Computed values

* 2H-MoS2 (P6_3/mmc, #194), gallium at the molybdenum position (GaMo): hybrid DFT (HSE06) shortest Ga–S bond length, q = 0 2.43 Å, Ga dopant offset from the lattice site at q = 0 0.04 Å, shortest Ga–S bond length, q = -2 2.40 Å, Ga dopant offset from the lattice site at q = -2 0.04 Å
* 2H-WS2 (P6_3/mmc, #194), gallium at the tungsten position (GaW): DD-RSH-CAM shortest Ga–S bond length, q = 0 2.43 Å, Ga dopant offset from the lattice site at q = 0 0.05 Å, shortest Ga–S bond length, q = -1 2.41 Å, Ga dopant offset from the lattice site at q = -1 0.03 Å, shortest Ga–S bond length, q = -2 2.41 Å, Ga dopant offset from the lattice site at q = -2 0.04 Å
* wurtzite CdS, gallium at the cadmium position (GaCd): hybrid DFT (HSE06) shortest Ga–S bond length, q = +1 2.32 Å, Ga dopant offset from the lattice site at q = +1 0.01 Å